First-principles data

crystal  space group  case  functional  result
layered LiNiO2  R-3m, No. 166  +0.75% biaxial strain in the (0001) plane  PW91  avg. Fermi velocity vF 1.584 10⁵ m/s; spin polarization around the Fermi energy 100 %; largest local magnetic moment (spin contribution) 0.788 μ_B
rock-salt AgF  Fm-3m  -  AM05  avg. Fermi velocity vF 2.088 10⁵ m/s
Bi  P4/nmm  -  PBE+D3(BJ)  avg. Fermi velocity vF 11.20 10⁵ m/s
HfCrN2  P-6m2  -  GGA-PBE  avg. Fermi velocity vF 1.640 10⁵ m/s